Calculated properties

Task: estimate the DFT-PBEsol result for orthorhombic Sc2GeSi [Amm2, #38].
Answer: unit-cell parameter a 3.687 Å, b-axis lattice constant 3.964 Å, c-axis lattice parameter 9.913 Å, calculated density 4.370 g/cm3, average nearest-neighbour interatomic distance 2.623 Å and shortest Sc–X distance (X in the first shell) 2.728 Å